Formula; Symmetry; Case; Functional; Result
V6Mo3ZnW2; Immm; -; HSE03; density of states within about 0.4 eV of the Fermi energy 0.660 states/eV per atom
Ag3PO4; P-3m1, trigonal; uniaxial [11-20] strain of +1%, laterally clamped; r²SCAN; "strain energy 0.602 meV per atom; longitudinal stress in uniaxial tension (+) or compression (−) 1.385 GPa"